β-Mg3As2 (P-3m1, #164) | PBEsol (remark: doubtful) | electron band mass 0.32 mₑ
Mg2TiSiO6 (R3, #146) | PBE | electron band mass 2.12 mₑ
Ga2AlSbAs2 (Cm, #8), -1% biaxial strain in the (001) plane | PBEsol | electron band mass 0.05 mₑ
fluorite CdF2 (Fm-3m, #225), at 8 GPa | PBE+D3 | electron band mass 0.38 mₑ [experiment: CdF2 (Fm-3m) at ambient pressure: electron mass = 0.4 m_e]